MgCuGaAl₃O₈ in R3m, no. 160 | PBE | net magnetization 0.07 μB/atom
FeTaS₄ in P-6m2, no. 187, (0001) in-plane biaxial strain of +4.5%, no out-of-plane cell relaxation | rev-vdW-DF2 | net magnetization 0.26 μB/atom
PbFeO₂ in P4/mmm, no. 123 | PW91 | net magnetization 0.96 μB/atom
CdI2-type iron diiodide, (0001) biaxial strain, ε = -4.5% | rev-vdW-DF2 | net magnetization 0.00 μB/atom
RbVCl₃ in P6₃/mmc, no. 194 | PBEsol (remark: doubtful: the run may have ended in a false, metastable or unconverged electronic or spin state) | net magnetization 0.48 μB/atom
NbCrN₂ in P4/mmm, no. 123, +3% [100] uniaxial strain | PBEsol | net magnetization 0.60 μB/atom
KCoO₂ in I-4, no. 82 | PBEsol+U | net magnetization 0.00 μB/atom
Ti₃Se₄ in C2/m, no. 12, sheared by +4.5% between the [001] and [010] axes | vdW-DF-cx | net magnetization 0.13 μB/atom